hybrid DFT (HSE06) predicts that BeB₂C₄ (#8) has an E_form of 0.0 eV atom⁻¹.
DFT (r2SCAN) predicts that KCr7O12 (R-3) has an E_form of -2.2 eV atom⁻¹.
DFT (r2SCAN) predicts that VFeB₃ (#63) has a maximum local magnetic moment of 1.55 μB, a magnetisation μ_0M of 0.00 T, a magnitude of the spin polarisation P at the Fermi energy of 0.00 % and an energy of the lowest non-ferromagnetic order relative to the ferromagnetic state of -21 meV per magnetic atom.
DFT (r2SCAN) gives Ta₂Ru₄ZnSn(112̄0) surface (#166) a surface energy per unit area of 2.5 J m⁻².
When SiP (Cmc21) is measured, the formation enthalpy is -15 kcal/mol. r²SCAN+rVV10 predicts that SiP (P63/mmc) has an E_form of -0.2 eV atom⁻¹.
Boltzmann equation in r²SCAN gives hexagonal YGaO₃ (#185) an off-diagonal share of the lattice thermal conductivity at 300 K from r2SCAN Boltzmann transport of 6.83 %, a κ_ph anisotropy ratio (max/min, 300 K, r2SCAN-BTE) of 1.54, a minimum over directions of the r2SCAN lattice thermal conductivity (LTC) at 300 K of 9.50 W m⁻¹ K⁻¹, a mean relative phonon linewidth at 300 K (BTE, r2SCAN) of 2.78 % and a directionally averaged lattice thermal conductivity κ_L at 300 K from the r2SCAN phonon BTE of 11.27 W m⁻¹ K⁻¹.
DFT (r2SCAN) predicts that ordered ScCd₀.₅Zn₀.₅ (#225) (spin-orbit: if heavy) has a phonon-limited resistivity at 300 K along the most conductive direction (r2SCAN, with any spin-orbit correction) of 19.99 uOhm cm, a r2SCAN electrical resistivity anisotropy ratio (max/min, including any SOC correction) of 1.00, a r2SCAN Ziman electron-phonon resistivity at 77 K, SOC-corrected where applicable of 3.41 uOhm cm, a temperature coefficient of the phonon-limited resistivity at 300 K (r2SCAN, with any spin-orbit correction) of 0.358 % per K, a τ_Drude (300 K, r2SCAN, SOC-corrected where applicable) of 12.2 fs and an unscreened free-carrier plasma energy (r2SCAN meta-GGA, any SOC correction included) of 4.47 eV.
DFT (r2SCAN) predicts that Lu3BiSb2 (P-3m1) has a total magnetic moment per atom of 0.0 μB/atom.